First-principles data

According to GLLB-SC, KH₂PO₃S (#8) (biaxially strained by +1% in the (010) plane, cell otherwise fixed) (remark: doubtful) has a directionally averaged hole effective mass (harmonic mean) of 8.459 mₑ.
According to GW (G₀W₀@PBE), wurtzite BeO (P63mc) (-1.5% uniaxial strain along [0001]) has a calculated electronic band gap of 10.4 eV. As measured, unstrained BeO (P63mc) has a band gap of 10.5 eV.
According to PBEsol, CeRu₂Si₂ (#139) (uniaxially strained by -3% along [100]) has an E(ε) − E(0) of 7.010 meV per atom and a uniaxial stress (+ tensile, − compressive) of -4.285 GPa.
At the PBEsol level, Ca₃VSe₄ (#221) shows a conduction-band effective mass of 0.89 mₑ.